Calculated properties

formula  space group  system  theory  remark  result  experiment
RuTi₄  I4/m  fixed Zr₄Ru cell  DFT (r2SCAN)  -  density of states within about 0.2 eV of the Fermi level 1.534 states/eV per atom  -
LuCuSi  P63mc  +2% biaxial strain in the (0001) plane  mTASK  -  density of states within about 0.2 eV of the Fermi level 0.112 states/eV per atom  -
MoSeTe₃Ti  P3m1  -  rVV10  -  density of states within about 0.2 eV of the Fermi level 0.342 states/eV per atom; shear modulus (Hill average) 14.12 GPa; Young's modulus (Hill average) 37.56 GPa; elastic constant C11 73.64 GPa; elastic constant C12 40.28 GPa; elastic constant C13 18.41 GPa  -
Ga₂Ru₃Ta  P4/mmm  -  DFT (r2SCAN)  doubtful  density of states within about 0.2 eV of the Fermi level 0.315 states/eV per atom  -
TiMoP2  P-3m1  -  SOGGA  -  density of states within about 0.2 eV of the Fermi level 0.434 states/eV per atom; mean Fermi velocity 3.218 10⁵ m/s  -
Al₃Mo₂  C2/m  -  MS-PBEl  -  density of states within about 0.2 eV of the Fermi level 0.638 states/eV per atom  -
BaCd₂Sb  P4mm  fixed BaIn₂Sb cell  DFT (PBEsol)  -  density of states within about 0.2 eV of the Fermi level 0.529 states/eV per atom; mean Fermi velocity 4.273 10⁵ m/s; Drude plasma energy (mean over directions) 3.211 eV; Drude plasma energy (in the basal plane) 3.305 eV; Drude plasma energy (along c) 3.012 eV; resistivity times mean free path, ρλ (mean over directions) 26.10 10⁻¹⁶ Ω m²  -
L10 VIr  P4/mmm  -  DFT (LDA)  -  density of states within about 0.2 eV of the Fermi level 1.039 states/eV per atom; mean Fermi velocity 4.717 10⁵ m/s  -
BaCu₂In  R3̄m  fixed BaPt₂In cell  DFT (r2SCAN)  -  density of states within about 0.2 eV of the Fermi level 0.587 states/eV per atom; mean Fermi velocity 5.060 10⁵ m/s; Drude plasma energy (mean over directions) 4.753 eV; Drude plasma energy (in the basal plane) 5.591 eV; resistivity times mean free path, ρλ (mean over directions) 14.96 10⁻¹⁶ Ω m²; resistivity times mean free path, ρλ (in the basal plane) 11.48 10⁻¹⁶ Ω m²  -
AgAlZr₂  P4/mmm  ε = +1.5% along [110], all other strain components zero  DFT (LDA)  doubtful: the average over energy may be far from the value at the Fermi level itself, and can even change the other way  density of states within about 0.2 eV of the Fermi level 0.849 states/eV per atom  -
AlGa₂Zr₆  P6̄2m  -  DFT (LDA)  -  density of states within about 0.2 eV of the Fermi level 1.198 states/eV per atom  -
MgPtP  P-6m2  -  SCAN  -  density of states within about 0.2 eV of the Fermi level 0.308 states/eV per atom; mean Fermi velocity 9.046 10⁵ m/s  -
VZn₂  P6/mmm  fixed VCu₂ cell  PBEsol+SOC  -  density of states within about 0.2 eV of the Fermi level 0.929 states/eV per atom; largest spin moment on one atom 0.949 μB; largest orbital moment on one atom, in size 0.027 μB  -
CuMoNi₂  I4/mmm  -  DFT (PBEsol)  -  density of states within about 0.2 eV of the Fermi level 1.109 states/eV per atom; mean Fermi velocity 1.953 10⁵ m/s; shear modulus (Hill average) 72.23 GPa; Young's modulus (Hill average) 196.9 GPa; elastic constant C11 282.4 GPa; elastic constant C12 211.1 GPa  -
SiSn  P3m1  +1.2% biaxial strain in the (10-10) plane  hybrid DFT (HSE06)  -  density of states within about 0.2 eV of the Fermi level 0.117 states/eV per atom  -
Ti5Al2  C2/m  at 3 GPa  DFT (LDA)  -  density of states within about 0.2 eV of the Fermi level 1.001 states/eV per atom  -
CMn₃Pd  Pm3̄m  -  rSCAN  not the ground state  density of states within about 0.2 eV of the Fermi level 0.805 states/eV per atom; spin polarisation near the Fermi level -65.35 %; largest spin moment on one atom 3.681 μB  -
δ-titanium mononitride  -  +1.5% (001) biaxial strain  r2SCAN+D3(BJ)  -  density of states within about 0.2 eV of the Fermi level 0.412 states/eV per atom; mean Fermi velocity 7.188 10⁵ m/s; Drude plasma energy (mean over directions) 7.779 eV; Drude plasma energy (in the basal plane) 7.706 eV; Drude plasma energy (along c) 7.922 eV; resistivity times mean free path, ρλ (mean over directions) 6.080 10⁻¹⁶ Ω m²  unstrained TiN (Fm-3m): plasma energy = 7 eV
zirconium(IV) sulfide  P6₃mc  fixed VS₂ cell  PBEsol+SOC  -  density of states within about 0.2 eV of the Fermi level 0.304 states/eV per atom  -
Al₅CoW  P4/mmm  -  DFT (r2SCAN)  -  density of states within about 0.2 eV of the Fermi level 0.606 states/eV per atom  -
Mo₂Si  I4/mcm  -  r2SCAN-L  -  density of states within about 0.2 eV of the Fermi level 0.785 states/eV per atom  -
OSb₂TiZr  C2/m  -  DFT (PBEsol)  -  density of states within about 0.2 eV of the Fermi level 0.476 states/eV per atom  -
dihafnium nitride  P3̄m1  -  HSE12s  -  density of states within about 0.2 eV of the Fermi level 0.539 states/eV per atom; mean Fermi velocity 3.995 10⁵ m/s  -
AlHfS  P4/nmm  -  rev-vdW-DF2  -  density of states within about 0.2 eV of the Fermi level 0.340 states/eV per atom  -